DFT results

According to LDA, tetragonal (P42/nmc) HfO₂ co-doped with 6.25 at.% Mg and 6.25 at.% Mo (cation basis) (cell and ions relaxed to zero stress, single Hf₂₈Mg₂Mo₂O₆₄ SQS cell) (remark: the same calculation in r2SCAN+rVV10 missed its lab check; the tetragonal cell is distorted, and is tetragonal only on average) has a mean static dielectric constant at fixed strain of 28.9, a smallest principal component of the clamped static dielectric tensor of 21.2, a median principal value of the static relative permittivity tensor, constant strain of 28.0 and a maximum principal value of the clamped static dielectric tensor (constant strain) of 37.4. According to r2SCAN+rVV10, (Sr, W) co-doped monoclinic HfO₂ (P21/c) with 6.25% Sr and 6.25% W on the cation sites (cell and ions relaxed to zero stress, single Hf₂₈Sr₂W₂O₆₄ SQS cell) has a mean static dielectric constant at fixed strain of 19.2, a smallest principal component of the clamped static dielectric tensor of 15.5, a median principal value of the static relative permittivity tensor, constant strain of 20.3 and a maximum principal value of the clamped static dielectric tensor (constant strain) of 21.6. According to PBEsol, polar o-Hf₀.₅Zr₀.₅O₂ co-doped with cation-site La (12.5%) and anion-site F (6.25%) (cell and ions relaxed to zero stress, single Hf₁₄Zr₁₄La₄O₆₀F₄ SQS cell) has a mean static dielectric constant at fixed strain of 25.4, an εaa(0) at fixed strain, a being the long axis of 21.8, a clamped static relative permittivity along b of 26.6 and a clamped static relative permittivity along the polar axis c of 27.8. At the HSE06 level, t-HfO₂:Ho (P42/nmc) with 18.8% Ho on the cation sublattice and 4.69% charge-compensating V_O on the O sublattice (cell and ions relaxed to zero stress, single Hf₂₆Ho₆O₆₁ SQS cell) (remark: the same calculation in r2SCAN+rVV10 missed its lab check; the tetragonal cell is distorted, and is tetragonal only on average; linear only in small fields; nearer to cubic than to tetragonal) shows a mean static dielectric constant at fixed strain of 27.9, a smallest principal component of the clamped static dielectric tensor of 24.9, a median principal value of the static relative permittivity tensor, constant strain of 25.6 and a maximum principal value of the clamped static dielectric tensor (constant strain) of 33.1. At the PBEsol level, tetragonal (P42/nmc) HfO₂ doped with 6.25 at.% Sn (cation basis) (in-plane cell vectors of the polar phase's (001) plane scaled by 0% biaxial strain, own orientation of lowest energy, one special quasi-random Hf₃₀Sn₂O₆₄ cell) (remark: the same calculation in r2SCAN+rVV10 missed its lab check; the tetragonal cell is distorted, and is tetragonal only on average) shows a mean static dielectric constant at fixed strain of 39.5, a clamped out-of-plane static dielectric constant with the c axis lying in the film plane of 54.9, a smallest principal component of the clamped static dielectric tensor of 18.2, a median principal value of the static relative permittivity tensor, constant strain of 45.3 and a maximum principal value of the clamped static dielectric tensor (constant strain) of 54.9.